{"compound": "orthorhombic BaZn2AlGe", "space_group": "Fmm2", "method": "HISS", "calculated electronic band gap [eV]": 0.00}
{"compound": "Ba4P2IBr", "space_group": "P2/m", "method": "LC-ωPBE", "calculated electronic band gap [eV]": 6.41}
{"compound": "YNiSb", "space_group": "F-43m", "system": "-3.6% biaxial strain in the (001) plane, other dimensions held", "method": "PBEsol+SOC", "calculated electronic band gap [eV]": 0.23}
{"compound": "monoclinic In3GaN2SbAs", "space_group": "Cm", "method": "r²SCAN+SOC", "calculated electronic band gap [eV]": 0.00}
{"compound": "orthorhombic Ga4N3As", "space_group": "Pmm2", "method": "HSE12s", "calculated electronic band gap [eV]": 0.00}
{"compound": "CaIr2SiPb", "space_group": "I4mm", "system": "on the lattice of CaIr2SiGe", "method": "LAK", "calculated electronic band gap [eV]": 0.00}
{"compound": "tetragonal LaY2HfO", "space_group": "P4/mmm", "method": "HSE06 hybrid DFT", "calculated electronic band gap [eV]": 0.00}
{"compound": "Ni2GeO4", "space_group": "Fd-3m", "system": "+2% biaxial strain in the (001) plane, other dimensions held", "method": "PBEsol0", "calculated electronic band gap [eV]": 4.34}
{"compound": "rhombohedral Bi2N", "space_group": "R-3m", "method": "HSE06+D3(BJ)", "calculated electronic band gap [eV]": 0.00}
{"compound": "Ba2Au", "space_group": "I4/mmm", "method": "HISS", "calculated electronic band gap [eV]": 0.00}
{"compound": "trigonal LaZrCo2Ga2", "space_group": "P-3m1", "method": "DFT-LDA", "calculated electronic band gap [eV]": 0.00}
{"compound": "ZnO", "system": "+4.5% shear deformation between [0001] and [1-100]", "method": "HSEsol", "calculated electronic band gap [eV]": 2.34, "expt.": "unstrained ZnO (P63mc): band gap 3.2 eV (300 K)"}
{"compound": "orthorhombic NbVN2", "space_group": "Pmm2", "system": "superlattice with a 2 + 2 repeat", "method": "HSEsol", "calculated electronic band gap [eV]": 0.00}
{"compound": "trigonal Cs2KAt3", "space_group": "P-3m1", "method": "HSE06 hybrid DFT", "calculated electronic band gap [eV]": 3.93}
{"compound": "Mg5CdZn4Sn2", "space_group": "I4/mmm", "system": "+1.6% biaxial strain in the (001) plane", "method": "r2SCAN meta-GGA", "calculated electronic band gap [eV]": 0.00}
{"compound": "Hf4GaSnN2", "space_group": "P-6m2", "method": "rev-vdW-DF2", "calculated electronic band gap [eV]": 0.00}
{"compound": "fct FePt", "system": "P = 12 GPa", "method": "GW (G0W0 from PBEsol)", "calculated electronic band gap [eV]": 0.00}
{"compound": "B2 ScAl", "space_group": "Pm-3m", "method": "DFT-LDA", "calculated electronic band gap [eV]": 0.00}
{"compound": "orthorhombic Ti6HfNb2In3", "space_group": "Cmmm", "system": "ε_biax = -1.2% in the (001) plane", "method": "HSE06 hybrid DFT", "calculated electronic band gap [eV]": 0.00}
{"compound": "cubic HfAuIn", "space_group": "F-43m", "system": "ε_biax = -1% in the (001) plane", "method": "MS2", "calculated electronic band gap [eV]": 0.33}
{"compound": "tetragonal ordered Mg0.5Zn0.5O", "space_group": "P4/nmm", "system": "superlattice with a 2 + 2 repeat", "method": "DSH", "calculated electronic band gap [eV]": 5.07, "expt.": "Mg0.5Zn0.5O (alloy): band gap 4.5 eV (film, metastable solid solution)"}
{"compound": "CoPt3", "space_group": "C2/m", "method": "r2SCAN meta-GGA", "calculated electronic band gap [eV]": 0.00}
{"compound": "orthorhombic InAl6P7", "space_group": "Imm2", "method": "DFT (PBEsol)", "calculated electronic band gap [eV]": 1.24}
{"compound": "tetragonal Nb5Fe", "space_group": "P4/mmm", "system": "ε_biax = +0.8% in the (001) plane", "method": "HISS", "calculated electronic band gap [eV]": 0.00}